Computed values

compound, space group, case, theory, remark, result
CuGaO2, Cmc21, +1.6% uniaxial strain along [001], LDA, doubtful, mean density of states in a window of roughly ±0.2 eV centred on E_F 0.184 states/eV per atom
B4 Co3 Fe1 Y2, "C222, #21", -, r2SCAN, -, mean density of states in a window of roughly ±0.2 eV centred on E_F 0.370 states/eV per atom
Fe2 In1 O4, "R-3m, #166", +1.5% biaxial strain in the (0001) plane, PBEsol, -, mean density of states in a window of roughly ±0.2 eV centred on E_F 0.535 states/eV per atom; spin polarisation near the Fermi level -89.25 %; maximum local spin moment 3.813 Bohr magnetons; E(ε) − E(0) 4.586 meV atom⁻¹; ⟨σ_∥⟩ (tension positive) 4.209 GPa
Cr1 N2 W1, "P3m1, #156", -, PBE, -, mean density of states in a window of roughly ±0.2 eV centred on E_F 0.461 states/eV per atom; spin polarisation near the Fermi level 43.08 %; maximum local spin moment 1.660 Bohr magnetons
rammelsbergite (nickel diarsenide), "Pnnm, #58", +0.8% biaxial strain in the (001) plane, LDA+SOC, -, mean density of states in a window of roughly ±0.2 eV centred on E_F 0.407 states/eV per atom
O6 Pb2 Sb1 V1, "Pmm2, #25", -, PBEsol, -, mean density of states in a window of roughly ±0.2 eV centred on E_F 0.242 states/eV per atom; spin polarisation near the Fermi level 65.96 %; maximum local spin moment 0.640 Bohr magnetons
Mo1 Si6 W2, "Fmmm, #69", -, PBEsol, doubtful, mean density of states in a window of roughly ±0.2 eV centred on E_F 0.084 states/eV per atom
N5 Nb1 Ti3 Zr1, "I4mm, #107", "+3% biaxial strain in the (001) plane, other dimensions held", LDA, -, mean density of states in a window of roughly ±0.2 eV centred on E_F 0.479 states/eV per atom
N3 Ti2 Zr1, "Immm, #71", -, WC, -, mean density of states in a window of roughly ±0.2 eV centred on E_F 0.418 states/eV per atom
Pt2 Se6 Ti1, "P-3m1, #164", +2.4% biaxial strain in the (0001) plane, GFN1-xTB (tight binding), -, mean density of states in a window of roughly ±0.2 eV centred on E_F 0.870 states/eV per atom; E(ε) − E(0) 6.451 meV atom⁻¹; ⟨σ_∥⟩ (tension positive) 2.312 GPa
CoAgZn2, P4/mmm, -0.5% biaxial strain in the (001) plane, PW91, doubtful, mean density of states in a window of roughly ±0.2 eV centred on E_F 0.544 states/eV per atom
Nb1 O2 P1 Ta2, "Pm, #6", -, vdW-DF-cx, -, mean density of states in a window of roughly ±0.2 eV centred on E_F 0.382 states/eV per atom
Mn1 Si1 V2, "Fm-3m, #225", -, LDA, -, mean density of states in a window of roughly ±0.2 eV centred on E_F 1.369 states/eV per atom; ⟨v_F⟩ 2.340 10⁵ m/s; spin polarisation near the Fermi level 33.55 %; maximum local spin moment 0.615 Bohr magnetons
Zn3P2, Pn-3m, -, PW91, doubtful, mean density of states in a window of roughly ±0.2 eV centred on E_F 0.125 states/eV per atom
MnP-type nickel monosilicide, -, -, LDA, -, mean density of states in a window of roughly ±0.2 eV centred on E_F 0.260 states/eV per atom
ordered Sn0.25Si0.25Ge0.5, "P3m1, #156", -, rev-vdW-DF2, -, mean density of states in a window of roughly ±0.2 eV centred on E_F 0.059 states/eV per atom